First-principles data

At the LDA (VWN) level, Co₄CuNb [No. 216] shows a net spin moment of 0.47 Bohr magnetons per atom.
At the r2SCAN+rVV10 level, Al₄FeIr₆Mn [No. 12] shows a net spin moment of 0.75 Bohr magnetons per atom.
According to TPSS, AlCoIrNb [No. 216] has a net spin moment of 0.50 Bohr magnetons per atom.
According to DFT-PBEsol, BaO₆PRh [No. 149] has a net spin moment of 0.22 Bohr magnetons per atom.
At the r2SCAN+rVV10 level, CrFe₂MnZr₂ [No. 12] (remark: doubtful) shows a net spin moment of 0.67 Bohr magnetons per atom.
At the DFT (LDA) level, MnNi₇ [No. 225] shows a net spin moment of 0.87 Bohr magnetons per atom.
According to r2SCAN+SOC, FeRhAl2 [P4/mmm] has a net spin moment of 0.10 Bohr magnetons per atom.
According to DFT-PBEsol, CoNi2Ga [P4/mmm] (-1% uniaxial strain along [001]) has a net spin moment of 0.47 Bohr magnetons per atom.
According to DFT-PBEsol, Bi₂CeLi₃ [No. 164] (+1.5% equibiaxial strain in (101̄0), other strain components zero) has a net spin moment of 0.17 Bohr magnetons per atom.
At the HSE03 level, CrRh₂Sn [No. 139] shows a net spin moment of 0.00 Bohr magnetons per atom.
According to WC, CrH₅K₂ [No. 123] has a net spin moment of 0.00 Bohr magnetons per atom.
At the DFT-r2SCAN level, MnPdSi₂Sr [No. 22] shows a net spin moment of 0.71 Bohr magnetons per atom.